DFT results

## Ag₄B₄TeSSe₆ (P1)
r²SCAN results
remark: doubtful
orientationally averaged effective hole mass (harmonic average): 0.396 m0

## Cd₄Mg₂SeS₄Te (Cm)
r²SCAN results
orientationally averaged effective hole mass (harmonic average): 0.521 m0
enthalpy of mixing ΔH_mix from the Cm end members Mg₂Cd₄Se₅Te and Mg₂Cd₄S₅Te: 1.419 meV atom⁻¹

## Be₂CdSe₃ (Cc)
MS0 results
orientationally averaged effective hole mass (harmonic average): 0.461 m0

## Sn₅MgTe₆ (C2/m)
r²SCAN results
orientationally averaged effective hole mass (harmonic average): 0.101 m0

## GeSbTe (Pnna), ultrathin sheet, 2 layers
rVV10 results
orientationally averaged effective hole mass (harmonic average): 0.841 m0

## BSeS (P-1)
HSE06+D3 results
orientationally averaged effective hole mass (harmonic average): 0.894 m0

## SnGeSi5C (I-4)
HSE results
remark: doubtful
orientationally averaged effective hole mass (harmonic average): 0.317 m0

## Pt₂HfS₆ (R-3), ultrathin sheet, 2 layers
rVV10 results
orientationally averaged effective hole mass (harmonic average): 1.079 m0